Simulation summary

C17H15ClO5 (space group P-1) | r²SCAN+rVV10 | zz component of the Cl electric-field-gradient tensor in its principal axis system 34.3 ×10²¹ V/m² | asymmetry parameter of the electric field gradient at Cl 0.18 | Cl quadrupolar coupling constant CQ (absolute value) 67.8 MHz | highest pure quadrupole resonance frequency of chlorine 34.1 MHz
Rb4CePa3S12 (rubidium cerium protactinium sulfide) (space group Im-3m, cubic) | r²SCAN+rVV10 | zz component of the Rb electric-field-gradient tensor in its principal axis system -0.01 ×10²¹ V/m² | zz component of the Ce electric-field-gradient tensor in its principal axis system 0.00 ×10²¹ V/m²
C12H19BO4 (space group P-1) | r²SCAN+rVV10 | zz component of the B electric-field-gradient tensor in its principal axis system 2.90 ×10²¹ V/m² | asymmetry parameter of the electric field gradient at B 0.45 | B quadrupolar coupling constant CQ (absolute value) 2.84 MHz | highest pure quadrupole resonance frequency of boron 1.47 MHz
Sr2Ca2Zn3 (space group R-3m) | r2SCAN meta-GGA | zz component of the Sr electric-field-gradient tensor in its principal axis system -1.56 ×10²¹ V/m² | asymmetry parameter of the electric field gradient at Sr 0.00 | Sr quadrupolar coupling constant CQ (absolute value) 11.5 MHz | highest pure quadrupole resonance frequency of strontium 1.91 MHz | zz component of the Ca electric-field-gradient tensor in its principal axis system 1.63 ×10²¹ V/m² | asymmetry parameter of the electric field gradient at Ca 0.00
Am1 Cl1 O3 Ti1 (space group C2/m, monoclinic) | r2SCAN meta-GGA | zz component of the Ti electric-field-gradient tensor in its principal axis system 4.21 ×10²¹ V/m² | asymmetry parameter of the electric field gradient at Ti 0.31 | Ti quadrupolar coupling constant CQ (absolute value) 25.2 MHz | highest pure quadrupole resonance frequency of titanium 5.34 MHz | zz component of the Cl electric-field-gradient tensor in its principal axis system 2.72 ×10²¹ V/m² | asymmetry parameter of the electric field gradient at Cl 0.46
Ba(NH3)2Br2 (space group R-3m) | r²SCAN+rVV10 | zz component of the Ba electric-field-gradient tensor in its principal axis system -8.40 ×10²¹ V/m² | asymmetry parameter of the electric field gradient at Ba 0.00 | Ba quadrupolar coupling constant CQ (absolute value) 47.9 MHz | highest pure quadrupole resonance frequency of barium 24.0 MHz | zz component of the N electric-field-gradient tensor in its principal axis system -7.03 ×10²¹ V/m² | asymmetry parameter of the electric field gradient at N 0.00
GaBi (space group P21/m) | r²SCAN+rVV10 | zz component of the Ga electric-field-gradient tensor in its principal axis system -2.84 ×10²¹ V/m² | asymmetry parameter of the electric field gradient at Ga 0.28 | Ga quadrupolar coupling constant CQ (absolute value) 11.7 MHz | highest pure quadrupole resonance frequency of gallium 5.95 MHz | zz component of the Bi electric-field-gradient tensor in its principal axis system 19.1 ×10²¹ V/m² | asymmetry parameter of the electric field gradient at Bi 0.48
La-Mg-Ni compound LaMg11Ni (space group C2/m, monoclinic) | r2SCAN meta-GGA | zz component of the La electric-field-gradient tensor in its principal axis system 4.72 ×10²¹ V/m² | asymmetry parameter of the electric field gradient at La 0.57 | La quadrupolar coupling constant CQ (absolute value) 23.5 MHz | highest pure quadrupole resonance frequency of lanthanum 4.86 MHz | zz component of the Ni electric-field-gradient tensor in its principal axis system -1.17 ×10²¹ V/m² | asymmetry parameter of the electric field gradient at Ni 0.90
K4MnMo3O12 (potassium manganese molybdenum oxide) (space group P-1, triclinic) | r²SCAN+U | zz component of the Mn electric-field-gradient tensor in its principal axis system 4.81 ×10²¹ V/m² | asymmetry parameter of the electric field gradient at Mn 0.78 | Mn quadrupolar coupling constant CQ (absolute value) 38.4 MHz | highest pure quadrupole resonance frequency of manganese 10.5 MHz
CoNi4Rh4 (space group I4/mmm) | r2SCAN meta-GGA | zz component of the Co electric-field-gradient tensor in its principal axis system -0.96 ×10²¹ V/m² | asymmetry parameter of the electric field gradient at Co 0.00 | Co quadrupolar coupling constant CQ (absolute value) 9.75 MHz | highest pure quadrupole resonance frequency of cobalt 2.09 MHz | zz component of the Ni electric-field-gradient tensor in its principal axis system -0.59 ×10²¹ V/m² | asymmetry parameter of the electric field gradient at Ni 0.31
Ta4Ru5Ge (tantalum ruthenium germanide) (space group P4/mmm, tetragonal) | r2SCAN meta-GGA | zz component of the Ge electric-field-gradient tensor in its principal axis system -3.92 ×10²¹ V/m² | asymmetry parameter of the electric field gradient at Ge 0.00 | Ge quadrupolar coupling constant CQ (absolute value) 18.6 MHz | highest pure quadrupole resonance frequency of germanium 3.10 MHz
Ba3AgUS6 (space group R-3c) | r²SCAN+rVV10 | zz component of the S electric-field-gradient tensor in its principal axis system 2.25 ×10²¹ V/m² | asymmetry parameter of the electric field gradient at S 0.77 | S quadrupolar coupling constant CQ (absolute value) 3.78 MHz | highest pure quadrupole resonance frequency of sulfur 2.07 MHz